First-principles data

Ba8Ca (I4/mmm), (100) surface, 19.1 Å film by DFT-r2SCAN -> γ$_{surf}$ 0.40 J/m^2